Calculated properties

rhombohedral C3Nb3Zr (No. 160) by MACE-MPA-0 (machine-learned potential) → volume 13 Å³ per atom